formula	case	theory	remark	¹⁷O NMR quadrupolar coupling parameter C_Q [MHz]
low-density a-InGaZnO₄ (ρ = 5.24 g/cm³)	O atom (bonded to 1 In and 3 Zn; 3.35 Å from the defect) at interstitial H (charge +1; as a hydroxyl; nearest metals Ga at 2.3 Å, Zn at 2.5 Å, In at 2.6 Å, Ga at 2.8 Å and Zn at 3.4 Å)	LAK on r²SCAN geometries	such values missed their lab check; a learned potential made the glass; includes a lasting rearrangement of the glass	-3.30